| Compound | Symmetry | Functional | Remark | ΔEf [eV/atom] | experiment |
|---|---|---|---|---|---|
| rhombohedral Al3Ni2 | #166 | DFT (PBE) | - | -0.13 | Al3Ni2 (P-3m1): formation enthalpy = -67.5 kcal/mol (298 K) |
| tetragonal Ba2TiSnSe6 | #123 | SevenNet-l3i5 (machine-learned potential) | - | -1.15 | - |
| trigonal AgInSn | #156 | TPSS | doubtful: it includes the strain energy of another functional's geometry | 0.03 | - |
| Mg4SeTe3 | P3m1 | SCAN | - | -1.09 | - |